Calculated properties

formula; functional; remark; thermodynamic threshold (T = 0 K) [eV]
gas-phase dissociative ionization e⁻ + GaCl2(OtBu) → GaCl2⁺ + OtBu + 2 e⁻; r²SCAN-D4//ωB97X-D3(BJ); not checked against measurements; 11.80
gas-phase electron-impact dissociative ionization e + CH2ClBr → CH2Cl⁺ + Br + 2e; r²SCAN-D4//ωB97X-D3(BJ); -; 11.52